Simulation summary

Crystal  Symmetry  Case  Theory  Remark  Result
monoclinic MnSbS2Br  C2/m, No. 12  (001)-layered antiferromagnetic order  WC+U  doubtful: it includes the strain energy of another functional's geometry  E − EFM (FM-initialized reference) 5.24 meV per Mn atom
monoclinic ordered Hf0.5Zr0.5N  C2/m, No. 12  -  DFT-PBEsol  -  shortest Zr–X distance (X in the first shell) 2.269 Å; longest Zr–neighbour distance in the first coordination sphere 2.291 Å